Computed values

With non-spin-polarized r2SCAN+rVV10//rev-vdW-DF2 in VASP, we obtain for the reaction AlH2(N(CH3)2)* → AlH(N(CH3)2)* + H* on Ni2Al3(10-11) (remark: the same calculation in rev-vdW-DF2 missed its lab check; these minima needn't be the lowest) an E_a,fwd (from the adjacent pre-TS minimum) of 0.276 eV and a reverse barrier from the local minimum just after the transition state of 0.157 eV.